When an In atom (neighbours O at 2.13, 2.14, 2.14, 2.21, 2.21 and 2.51 Å; nearest metal Zn at 3.14 Å; 4.32 Å from the defect) at interstitial H (charge 0; as H on metal; nearest metals Zn at 1.7 Å, Zn at 1.8 Å, Zn at 2.9 Å, In at 3.1 Å and Zn at 3.2 Å) in amorphous In-Zn-O with In:Zn = 1:2 is calculated with LAK on r2SCAN geometries (remark: a learned potential made the glass; the isotropic part lacks core polarization; this form is never the stable one in HSE06), the isotropic ¹¹⁵In hyperfine coupling is -42.8 MHz, the principal ¹¹⁵In hyperfine value (smallest in size) is -42.5 MHz, the principal ¹¹⁵In hyperfine value (middle in size) is -42.7 MHz and the principal ¹¹⁵In hyperfine value (largest in size) is -43.2 MHz.
When a Cl atom (in ClH2Si; bonded to Si, and to Zn of the surface) of reacted SiH2Cl2 (split into ClH2Si (on O and Zn) and Cl (on Ga)) on bare amorphous InGaZnO4 (coverage 0.86 per nm²) is calculated with r2SCAN on r2SCAN+rVV10 geometries (remark: one small patch, and a learned potential made the glass; other products may be lower), the Bader charge of Cl (ground state) is -0.74 e, the Bader charge of Cl (with the core hole, counting its charge) is -0.01 e and the adsorbate's gain of Bader electrons with the core hole (which overstates the charge transfer) is 0.19.
When a freestanding Hf<sub>0.5</sub>Zr<sub>0.5</sub>O<sub>2</sub> membrane with (100) faces and 6 cation layers, derived from the polar oIII polymorph (Pca2_1) (polar axis along c, alternating Hf and Zr planes, 2 HF adsorbed per 26 Å² surface cell on each side) is calculated with LDA on r2SCAN+rVV10 geometries (remark: not checked against measurements), the surface energy (mean of both faces, relative to the crystal and free HF at 0 K) is -1.06 J/m², the energy relative to the bulk monoclinic (P21/c) phase and free HF at 0 K is -236.8 meV per cation, the energy of the crystal that it was cut from relative to the bulk monoclinic (P21/c) phase is 43.3 meV per cation and the energy change from the bare film (per HF taken up, negative if favorable) is -2.290 eV.
We ran r2SCAN+rVV10 on the reaction Zn* + 2 F* + 2 HBr(g) → Zn vacancy + ZnBr2(g) + 2 HF(g) at a top Zn atom (originally bonded to 5 F) on ZnF2(110) (1.65 nm² cell) (remark: this method missed its lab check on which materials etch) and found that its overall reaction energy per atom removed is 2.38 eV.